Simulation summary

ScHfCu, slab model of the (100) surface, about 8 Å thick, with Li for the outermost Cu by r2SCAN meta-GGA -> DOS near EF (about ±0.2 eV) 0.924 states/eV per atom, spin polarization P close to the Fermi level 17.34 %, maximum spin magnetic moment on a single atom 0.277 μ_B
LaNiSiN in P4/nmm, (100) surface, 9.5 Å film by optB86b-vdW -> DOS near EF (about ±0.2 eV) 0.533 states/eV per atom